{"compound": "clean Co(0001) single-crystal surface", "system": "ordered monolayer of the carboxylic acid C13H26O2 (R-COOH → RCOO* + ½ H2, R = dodecyl), 5.44 molecules per nm², 2 per cell", "method": "BEEF-vdW on rev-vdW-DF2 geometries", "remark": "not checked against measurements", "reaction energy per molecule relative to the uncoated surface and gas-phase molecules (negative = favorable) [eV]": -1.33, "Φ_bare [eV]": 5.14}
{"compound": "bare Au(111)", "system": "ordered monolayer of the thiol C8H18S (R-SH → RS* + ½ H2, R = octyl), 3.92 molecules per nm², 2 per cell", "method": "BEEF-vdW on rev-vdW-DF2 geometries", "remark": "not checked against measurements; without the metal adatoms that real thiolates bind; without the herringbone reconstruction", "reaction energy per molecule relative to the uncoated surface and gas-phase molecules (negative = favorable) [eV]": -0.60}
{"compound": "HfO2(001) (monoclinic, clean surface)", "system": "ordered monolayer of the thiol C18H38S (R-SH → RS* + H*, R = octadecyl, H* on a surface anion), 2.53 molecules per nm², 2 per cell", "method": "r2SCAN+rVV10 on rev-vdW-DF2 geometries", "remark": "not checked against measurements; includes a rearrangement of the surface", "reaction energy per molecule relative to the uncoated surface and gas-phase molecules (negative = favorable) [eV]": -3.26}
{"compound": "clean Cu(111) single-crystal surface", "system": "ordered monolayer of the alkyne C8H6 (R-C≡CH → RCC* + ½ H2, R = phenyl), 3.64 molecules per nm², 1 per cell", "method": "r2SCAN+rVV10 on rev-vdW-DF2 geometries", "remark": "not checked against measurements", "reaction energy per molecule relative to the uncoated surface and gas-phase molecules (negative = favorable) [eV]": -1.33, "Φ_bare [eV]": 4.95}